Zn$_{2}$Sc (Cmmm, No. 65); PBEsol; E$_{f}$: -0.38 eV/atom
V$_{2}$TiBaO$_{8}$ (P$\bar{3}$m1, No. 164); MS0 (remark: doubtful: it includes the strain energy of another functional's geometry); E$_{f}$: -2.93 eV/atom
GaPdO$_{2}$ (P6$_{3}$/mmc, No. 194); MS2 (remark: doubtful: it includes the strain energy of another functional's geometry); E$_{f}$: -1.28 eV/atom
PtSr$_{2}$Se (P4/mmm, No. 123); RPA@r2SCAN; E$_{f}$: -1.51 eV/atom